Calculated properties

- ordered Ge0.75Si0.25 (R3m), ε_biax = +2.4% in the (11-20) plane: PBEsol lowest q = 0 optical phonon frequency ν_opt (minus sign if imaginary) 68.36 cm^-1
- CdHg2SeTe2 (P3m1), +3.6% shear strain between [1-100] and [11-20]: PET-OMAD-S+D3(BJ) (machine-learned potential) lowest q = 0 optical phonon frequency ν_opt (minus sign if imaginary) 12.65 cm^-1
- CuAu-ordered In0.5Ga0.5P (P-4m2): GFN1-xTB (tight binding) lowest q = 0 optical phonon frequency ν_opt (minus sign if imaginary) 69.18 cm^-1
- rutile MgF2 (P42/mnm), +1.6% uniaxial strain along [110]: PBE lowest q = 0 optical phonon frequency ν_opt (minus sign if imaginary) 95.23 cm^-1, ⟨ε∞⟩ 1.968, n_avg (long-wavelength limit, mean over directions) 1.403; vs experiment: unstrained MgF2 (P42/mnm): refractive index 1.39 (at 500 nm, wavelength approximate); unstrained MgF2 (rutile, P42/mnm): electronic permittivity 1.9
- Hf2ZrSi2N5 (I4/mmm): PET-OMat-S (machine-learned potential) lowest q = 0 optical phonon frequency ν_opt (minus sign if imaginary) -427.9 cm^-1
- ordered Ga0.5Al0.5P (R3m), at p = 6 GPa: PBEsol lowest q = 0 optical phonon frequency ν_opt (minus sign if imaginary) 77.32 cm^-1
- YbMnO2 (R-3m): PET-OMat-S (machine-learned potential) (remark: not the ground state) lowest q = 0 optical phonon frequency ν_opt (minus sign if imaginary) 117.3 cm^-1
- InGaN2 (P3m1), +3.6% shear strain between [0001] and [1-100]: r²SCAN lowest q = 0 optical phonon frequency ν_opt (minus sign if imaginary) 105.3 cm^-1
- AlScCl6 (R3): PET-OMat-S+D3(BJ) (machine-learned potential) lowest q = 0 optical phonon frequency ν_opt (minus sign if imaginary) 94.26 cm^-1
- TiWCN (P3m1): PET-MAD-S 1.6 (machine-learned potential) lowest q = 0 optical phonon frequency ν_opt (minus sign if imaginary) 89.87 cm^-1
- ordered Zr0.4Ti0.6 (R-3m): PET-OMat-S (machine-learned potential) lowest q = 0 optical phonon frequency ν_opt (minus sign if imaginary) -98.86 cm^-1
- CuAu-ordered GaP0.5As0.5: PET-OMAD-S (machine-learned potential) lowest q = 0 optical phonon frequency ν_opt (minus sign if imaginary) 82.96 cm^-1
- lonsdaleite Si: PBEsol lowest q = 0 optical phonon frequency ν_opt (minus sign if imaginary) 93.88 cm^-1
- AcI3 (P6_3/m): PBEsol lowest q = 0 optical phonon frequency ν_opt (minus sign if imaginary) 51.56 cm^-1, ⟨ε∞⟩ 5.159, n_avg (long-wavelength limit, mean over directions) 2.271, linear birefringence (e-ray index minus o-ray index) 0.092
- BaSrTi2O6 (Amm2): PBEsol lowest q = 0 optical phonon frequency ν_opt (minus sign if imaginary) -69.87 cm^-1, ⟨ε∞⟩ 6.244, n_avg (long-wavelength limit, mean over directions) 2.499; vs experiment: Ba0.5Sr0.5TiO3 (alloy, Pm-3m): electronic permittivity 5.48 (298 K, square of refractive index, film deposited at 50% OMR, refractive index squared); Ba0.5Sr0.5TiO3 (alloy, perovskite, Pm-3m): refractive index 2.19 (film, at 850 nm, average over 800-900 nm, Swanepoel envelope)
- TiO2 (P4_2/mnm), in the unit cell of SnO2: r²SCAN lowest q = 0 optical phonon frequency ν_opt (minus sign if imaginary) -311.3 cm^-1
- delta1-MoN: r²SCAN lowest q = 0 optical phonon frequency ν_opt (minus sign if imaginary) 495.9 cm^-1
- TaNb7C8 (P2/m): MACE-MPA-0 (machine-learned potential) lowest q = 0 optical phonon frequency ν_opt (minus sign if imaginary) 95.79 cm^-1
- RuSi2 (Fm-3m), in the unit cell of NiSi2: PBEsol lowest q = 0 optical phonon frequency ν_opt (minus sign if imaginary) 360.6 cm^-1
- Mg2TiGeO6 (R3): rigid-ion Morse (force field) lowest q = 0 optical phonon frequency ν_opt (minus sign if imaginary) 208.2 cm^-1
- FePtNi (P3m1): EAM (force field) lowest q = 0 optical phonon frequency ν_opt (minus sign if imaginary) 74.35 cm^-1
- TaMoS4 (P-6m2), ε_biax = +0.5% in the (0001) plane: PBE+D3(BJ) lowest q = 0 optical phonon frequency ν_opt (minus sign if imaginary) 26.80 cm^-1
- Au4N3Br3 (C2): PBE lowest q = 0 optical phonon frequency ν_opt (minus sign if imaginary) -131.6 cm^-1
- ZnGeO2 (Cmc2_1): MACE-MPA-0 (machine-learned potential) lowest q = 0 optical phonon frequency ν_opt (minus sign if imaginary) -135.3 cm^-1
- tetragonal BaTiO3, (110) plane strained biaxially by +3%, remaining dimensions unchanged: MACE-MPA-0+D3(BJ) (machine-learned potential) lowest q = 0 optical phonon frequency ν_opt (minus sign if imaginary) -210.2 cm^-1
- ordered CoNiSi0.75Ge0.25 (Pm): PET-OMat-S (machine-learned potential) lowest q = 0 optical phonon frequency ν_opt (minus sign if imaginary) 117.9 cm^-1
- HfO2 (P42/nmc), +1% uniaxial strain along [001], other dimensions held: PBE lowest q = 0 optical phonon frequency ν_opt (minus sign if imaginary) 24.96 cm^-1, ⟨ε∞⟩ 5.003; vs experiment: unstrained HfO2 (phase not stated): electronic permittivity 4 (from refractive index squared)
- LaHg2 (P6/mmm): MACE-MPA-0 (machine-learned potential) lowest q = 0 optical phonon frequency ν_opt (minus sign if imaginary) 44.58 cm^-1
- GeSe, free-standing 2D crystal, uniaxial strain εxx = +1.2%, x ∥ shortest lattice vector: PET-OMAD-S (machine-learned potential) lowest q = 0 optical phonon frequency ν_opt (minus sign if imaginary) 71.86 cm^-1
- Ag2Sn2C3 (R3m): SevenNet-l3i5 (machine-learned potential) lowest q = 0 optical phonon frequency ν_opt (minus sign if imaginary) -42.56 cm^-1
- Au2Bi (Fd-3m), at 1 GPa: PBE lowest q = 0 optical phonon frequency ν_opt (minus sign if imaginary) 15.63 cm^-1
- cooperite (PtS), ε_biax = -3% in the (100) plane: PBEsol lowest q = 0 optical phonon frequency ν_opt (minus sign if imaginary) 107.0 cm^-1